DFT results

Sc$_3$MgAl$_{12}$ [P4/mmm] by r2SCAN meta-GGA => free-carrier plasma energy without interband screening 5.35 eV, smallest principal value of unscreened ħω_p 4.59 eV, lowest plasmon energy 15.38 eV, solar absorptivity of the opaque material 34 %, visible light transmission (VLT) through a 10 nm film 10 %, width of the energy range where the principal components of Re ε differ in sign 0.00 eV
Y$_3$RuIn$_5$ [P-62m] by r2SCAN meta-GGA => free-carrier plasma energy without interband screening 3.19 eV, smallest principal value of unscreened ħω_p 2.92 eV, lowest plasmon energy 12.59 eV, solar absorptivity of the opaque material 48 %, visible light transmission (VLT) through a 10 nm film 23 %, width of the energy range where the principal components of Re ε differ in sign 0.00 eV
La$_2$Ir$_4$InAs$_3$ [P-4m2] by r2SCAN meta-GGA => free-carrier plasma energy without interband screening 3.41 eV, smallest principal value of unscreened ħω_p 3.12 eV, lowest plasmon energy 15.65 eV, solar absorptivity of the opaque material 50 %, visible light transmission (VLT) through a 10 nm film 27 %, width of the energy range where the principal components of Re ε differ in sign 0.00 eV
SrAgZn [Imm2] by r2SCAN meta-GGA => free-carrier plasma energy without interband screening 4.31 eV, smallest principal value of unscreened ħω_p 3.01 eV, lowest plasmon energy 8.99 eV, localized surface plasmon resonance quality factor −ε$_1$/ε$_2$ at 633 nm 0.54, solar absorptivity of the opaque material 31 %, visible light transmission (VLT) through a 10 nm film 28 %
Ba2SrPd2 [P4/mbm] by r2SCAN meta-GGA => free-carrier plasma energy without interband screening 1.55 eV, smallest principal value of unscreened ħω_p 1.45 eV, lowest plasmon energy 6.43 eV, solar absorptivity of the opaque material 51 %, visible light transmission (VLT) through a 10 nm film 31 %, width of the energy range where the principal components of Re ε differ in sign 0.00 eV
Rh$_2$PdInB [P4/mmm] by r2SCAN meta-GGA => free-carrier plasma energy without interband screening 2.03 eV, lowest plasmon energy 14.09 eV, localized surface plasmon resonance quality factor −ε$_1$/ε$_2$ at 633 nm 0.05, solar absorptivity of the opaque material 43 %, visible light transmission (VLT) through a 10 nm film 22 %, width of the energy range where the principal components of Re ε differ in sign 0.00 eV
Hf$_2$Ni$_3$Si$_4$ [Cmce] by r2SCAN meta-GGA => free-carrier plasma energy without interband screening 3.19 eV, smallest principal value of unscreened ħω_p 2.41 eV, lowest plasmon energy 20.20 eV, solar absorptivity of the opaque material 47 %, visible light transmission (VLT) through a 10 nm film 26 %, width of the energy range where the principal components of Re ε differ in sign 0.00 eV
Nb$_4$Ru$_5$Ir$_4$ [I4/m] by r2SCAN meta-GGA => free-carrier plasma energy without interband screening 3.38 eV, smallest principal value of unscreened ħω_p 2.96 eV, localized surface plasmon resonance quality factor −ε$_1$/ε$_2$ at 633 nm 0.00, solar absorptivity of the opaque material 34 %, visible light transmission (VLT) through a 10 nm film 11 %, width of the energy range where the principal components of Re ε differ in sign 0.00 eV
Pd$_{15}$Bi$_4$Sb [P4/mmm] by r2SCAN meta-GGA => free-carrier plasma energy without interband screening 4.10 eV, smallest principal value of unscreened ħω_p 3.74 eV, lowest plasmon energy 20.35 eV, localized surface plasmon resonance quality factor −ε$_1$/ε$_2$ at 633 nm 0.20, solar absorptivity of the opaque material 39 %, visible light transmission (VLT) through a 10 nm film 15 %
YRhAl [Pnma] by r2SCAN meta-GGA => free-carrier plasma energy without interband screening 3.66 eV, smallest principal value of unscreened ħω_p 2.05 eV, lowest plasmon energy 14.66 eV, solar absorptivity of the opaque material 40 %, visible light transmission (VLT) through a 10 nm film 24 %, width of the energy range where the principal components of Re ε differ in sign 0.00 eV
Ba$_2$Rh$_3$AgBi$_4$ [P-4m2] by r²SCAN+rVV10 => free-carrier plasma energy without interband screening 3.74 eV, smallest principal value of unscreened ħω_p 2.71 eV, lowest plasmon energy 10.90 eV, localized surface plasmon resonance quality factor −ε$_1$/ε$_2$ at 633 nm 0.34, solar absorptivity of the opaque material 45 %, visible light transmission (VLT) through a 10 nm film 49 %
Ti6AlBi2 [P-62m] by r2SCAN meta-GGA => free-carrier plasma energy without interband screening 1.24 eV, smallest principal value of unscreened ħω_p 0.78 eV, lowest plasmon energy 16.94 eV, solar absorptivity of the opaque material 46 %, visible light transmission (VLT) through a 10 nm film 27 %, width of the energy range where the principal components of Re ε differ in sign 0.00 eV
Sr$_2$BiPdO$_6$ [P2$_1$/c] by r2SCAN meta-GGA => free-carrier plasma energy without interband screening 2.50 eV, smallest principal value of unscreened ħω_p 2.44 eV, lowest plasmon energy 0.72 eV, threshold photon energy ħω_ib for interband absorption 0.95 eV, width of the transparency window above the plasmon 0.23 eV, solar absorptivity of the opaque material 68 %
Mg$_5$Pt$_6$Au [Immm] by r2SCAN meta-GGA => free-carrier plasma energy without interband screening 5.92 eV, smallest principal value of unscreened ħω_p 5.54 eV, lowest plasmon energy 16.42 eV, localized surface plasmon resonance quality factor −ε$_1$/ε$_2$ at 633 nm 0.33, solar absorptivity of the opaque material 33 %, visible light transmission (VLT) through a 10 nm film 26 %
SrMoMnP$_2$ [I-4m2] by r2SCAN meta-GGA => free-carrier plasma energy without interband screening 3.09 eV, smallest principal value of unscreened ħω_p 1.96 eV, lowest plasmon energy 16.78 eV, solar absorptivity of the opaque material 55 %, visible light transmission (VLT) through a 10 nm film 33 %, width of the energy range where the principal components of Re ε differ in sign 0.00 eV
Tm$_4$RhIn [F-43m] by r2SCAN meta-GGA => free-carrier plasma energy without interband screening 1.08 eV, lowest plasmon energy 13.03 eV, localized surface plasmon resonance quality factor −ε$_1$/ε$_2$ at 633 nm 0.05, solar absorptivity of the opaque material 43 %, visible light transmission (VLT) through a 10 nm film 27 %, ⟨ε$_2$^inter⟩ (800–2500 nm) 43
Zr$_2$CoZn [P4/mmm] by r2SCAN meta-GGA => free-carrier plasma energy without interband screening 2.84 eV, smallest principal value of unscreened ħω_p 2.25 eV, lowest plasmon energy 14.78 eV, solar absorptivity of the opaque material 46 %, visible light transmission (VLT) through a 10 nm film 23 %, width of the energy range where the principal components of Re ε differ in sign 0.00 eV
CrMn$_2$AlC [P4/mmm] by r2SCAN meta-GGA => free-carrier plasma energy without interband screening 2.72 eV, lowest plasmon energy 16.77 eV, solar absorptivity of the opaque material 51 %, visible light transmission (VLT) through a 10 nm film 30 %, ⟨ε$_2$^inter⟩ (800–2500 nm) 24
La3Zn2Al3 [Cmcm] by r2SCAN meta-GGA => free-carrier plasma energy without interband screening 1.70 eV, smallest principal value of unscreened ħω_p 1.57 eV, lowest plasmon energy 12.37 eV, localized surface plasmon resonance quality factor −ε$_1$/ε$_2$ at 633 nm 0.06, solar absorptivity of the opaque material 41 %, visible light transmission (VLT) through a 10 nm film 19 %
Sc2PdSn [P21/m] by r2SCAN meta-GGA => free-carrier plasma energy without interband screening 1.68 eV, smallest principal value of unscreened ħω_p 1.53 eV, lowest plasmon energy 12.88 eV, localized surface plasmon resonance quality factor −ε$_1$/ε$_2$ at 633 nm 0.11, solar absorptivity of the opaque material 46 %, visible light transmission (VLT) through a 10 nm film 31 %
Zn$_5$Ga$_2$ [Ibam] by r2SCAN meta-GGA => free-carrier plasma energy without interband screening 7.69 eV, smallest principal value of unscreened ħω_p 7.13 eV, lowest plasmon energy 12.72 eV, localized surface plasmon resonance quality factor −ε$_1$/ε$_2$ at 633 nm 1.5, solar absorptivity of the opaque material 15 %, visible light transmission (VLT) through a 10 nm film 10 %
V$_4$InC$_2$S [P-6m2] by r2SCAN meta-GGA => free-carrier plasma energy without interband screening 3.69 eV, smallest principal value of unscreened ħω_p 2.48 eV, lowest plasmon energy 18.38 eV, solar absorptivity of the opaque material 44 %, visible light transmission (VLT) through a 10 nm film 25 %, width of the energy range where the principal components of Re ε differ in sign 0.00 eV
WPd$_2$Ag [P4/mmm] by r2SCAN meta-GGA => free-carrier plasma energy without interband screening 6.12 eV, smallest principal value of unscreened ħω_p 5.31 eV, lowest plasmon energy 23.21 eV, localized surface plasmon resonance quality factor −ε$_1$/ε$_2$ at 633 nm 0.30, solar absorptivity of the opaque material 35 %, visible light transmission (VLT) through a 10 nm film 24 %
CaMgGe$_2$ [Pnma] by r2SCAN meta-GGA => free-carrier plasma energy without interband screening 3.11 eV, smallest principal value of unscreened ħω_p 1.94 eV, lowest plasmon energy 13.91 eV, solar absorptivity of the opaque material 53 %, visible light transmission (VLT) through a 10 nm film 27 %, width of the energy range where the principal components of Re ε differ in sign 0.00 eV